DFT results

| crystal | space group | system | theory | remark | result |
|---|---|---|---|---|---|
| the aqueous cleavage of the Y-O bond of YCl2(H2O)-OY(OH)2(H2O) (a cluster model of Y2O3) by H2O2 (keeping its O-O bond) | - | 3 further explicit waters, etchant at 1 mol/L, a path on which the metal first binds the new group | PBE0-D3(BJ)/SMD//B3LYP-D4 | this method missed its lab check; includes the metal's uptake of water; the metal may hold too few waters; forms with a further bridge, which can be much lower, were left out | ΔG‡ of TS4 (Y–O bond scission) measured from the separated reactants at 25 °C -44.9 kJ mol⁻¹; product-complex free energy at 25 °C, referenced to the free reactants -60.2 kJ mol⁻¹ |
| zinc-blende SiGe | F-43m | interstitial Mn, an ordered alloy, in its lowest form at each charge | DD-r2SCAN | not checked against measurements | relaxation volume of the defect with charge +2, electron chemical potential at the VBM 13.0 Å3; relaxation volume at charge +2, Fermi level at the bottom of the conduction band 7.7 Å3; dΔE_f/dε for (001) in-plane biaxial strain (positive in tension), q = +2, ε_F = 0 at the VBM -91 meV/%; ∂E_form/∂ε for [110] uniaxial loading with free lateral relaxation, tensile strain positive, charge +2, Fermi energy at the VBM -44 meV/% |
| gas-phase dissociation ZrCpH3 → ZrCpH2 + H | - | - | r2SCAN-D4//ωB97X-D3(BJ) | not checked against measurements | bond strength (BDE, 0 K) 3.02 eV |
| gas-phase dissociative electron attachment e⁻ + AlMe2Cl → AlMe2⁻ + Cl | - | - | B2GP-PLYP-D3(BJ)//ωB97X-D3(BJ) | not checked against measurements | thermodynamic threshold (T = 0 K) 4.42 eV |
| clean (110) facet of Mo | - | bis(acetylacetonato)dioxomolybdenum adsorbed on a full inhibitor layer of aniline (bound by aniline → C6H6N* + ½ H2; 2.6 per nm²), 1.54 nm² cell, gas at 10 Pa | transition-state theory on rev-vdW-DF2//r2SCAN+rVV10 | not checked against measurements; with estimated vibrations | log10 of the fractional coverage of physisorbed or chemisorbed intact molecules in equilibrium with the gas at 250 °C, not counting reactions -5.7 |
| Al-doped Σ3 (111)[11̄0] coherent twin grain boundary of fcc Cu | - | substituting for Cu, 6.02 solute atoms per nm² | LAK + Landauer transport | the same calculation in r2SCAN missed its lab check on pure metals' clean boundaries; the solute hardly binds there; the solute's site lies off the boundary plane; may not be converged | ΔRA relative to the clean boundary 0.0732 fΩ m²; RA product 0.0989 fΩ m²; average reflection probability R 9.93 %; area-normalised Landauer conductance, G/A 1.004 ×10¹⁵ S/m² |
| polar orthorhombic (Pca21) Hf0.5Zr0.5O2 with Gd on 12.5% of the cation sites, Si on 6.25% of the cation sites and compensating vacancies on 3.12% of the O sites | - | stress-free, one quasi-random Hf13Zr13Gd4Si2O62 cell | r2SCAN+rVV10 | a more distorted form of the stress-free polar phase is lower | unit-cell volume per cation site 34.13 Å3; avg. polar displacement of anions vs. ideal fluorite lattice sites 0.236 Å |
| reduced-density amorphous InGaZnO₄ (ρ = 5.53 g cm⁻³) | - | Ga atom (bonded to 5 O; 3.72 Å from the defect) at interstitial H (charge -1; as H on metal; nearest metals Zn at 1.6 Å, Zn at 1.7 Å, In at 2.3 Å, Ga at 3.3 Å and Zn at 3.5 Å) | HSE06 on r2SCAN geometries | such values missed their lab check; a learned potential made the glass; usually not the lowest form at this charge | ⁷¹Ga QCC (C_Q) -20.3 MHz |
| single Pt atom on free-standing graphene with a single C vacancy (biaxial tension, 2%) | - | - | RPBE on r2SCAN+rVV10 geometries | the same calculation in r2SCAN+rVV10 missed its lab check | E_bind at the most favourable binding site, free-atom reference, positive when bound 6.99 eV; E_TS (through-sheet penetration, free atom = 0) -4.28 eV; energy of the most strongly bound site measured from the adatom state on the pristine sheet -5.81 eV; relative energy of the pass-through transition state (zero: adatom on pristine sheet) -3.10 eV |
| KNbO₃ with the perovskite structure | - | (001) film at +1% biaxial strain, space group Amm2, pseudocubic axes a ≤ b | PBEsol | the same calculation in PBEsol on the r2SCAN+rVV10 structure missed its lab check | aa component of the electronic dielectric tensor 5.22; high-frequency relative permittivity ε_∞ in the b direction 5.22; optical permittivity ε_∞ along c 5.93 |
| α-cristobalite SiO2(101) with 4.9 single silanols per nm² | - | reaction O-GaMe2* + NH2 → O-GaMe(CH2)* + NH3 (hydrogen abstraction by a radical; following O-H* + GaMe3 → O-GaMe2* + CH4; the grafted Ga is bonded to one O and one OH of the surface), 1.63 nm² cell | rev-vdW-DF2//r2SCAN+rVV10 | not checked against measurements; no other adsorption site was searched | reactant E_ad (negative for exothermic adsorption) -0.52 eV |
| H_i in a-Ga-Zn-O (Ga:Zn = 2:1) | - | 168-atom sample no. 8 | HSE06 | a learned potential made the glass; the activation energy is too high, to judge by measurements | long-range migration barrier from the lowest-energy site, charge state +1 1.38 eV |
| carbon (C) | Fd3̄m, no. 227 | under a constant hydrostatic tension of 2 GPa, in tension along [100], other stresses relaxed, stress and strain counted from the hydrostatic state | PBEsol | - | true stress σ at a tensile strain of 1% 10.3 GPa; true stress σ at a tensile strain of 2.5% 25.3 GPa; true stress σ at a tensile strain of 5% 49.5 GPa; true stress σ at a tensile strain of 7.5% 72.4 GPa; true stress σ at a tensile strain of 10% 93.8 GPa; true stress σ at a tensile strain of 12.5% 113.6 GPa |
| dissociative attachment process e + CHF₂CHF → H + CHF₂CF⁻ in the gas phase | - | parent molecule: 1,2,2-trifluoroethyl radical | r2SCAN-D4//ωB97X-D3(BJ) | not checked against measurements | thermodynamic threshold (T = 0 K) 2.60 eV |
| reaction Ru(EtCp)2* → Ru(cyclo[C(CHCH3)CHCHCHCH])(EtCp)* + H* on Ru/Si-terminated CsCl-type RuSi(110) | - | - | optB88-vdW//rev-vdW-DF2 | this method puts whole depositions too far uphill | ΔE_rxn (species adsorbed separately) 0.39 eV |
| gas-phase reaction Te(OEt)2 + H2O → Te(OH)(OEt) + EtOH | - | - | CCSD(T)//PBE0-D3(BJ) | not checked against measurements | reaction enthalpy at 298 K 15.8 kJ mol⁻¹ |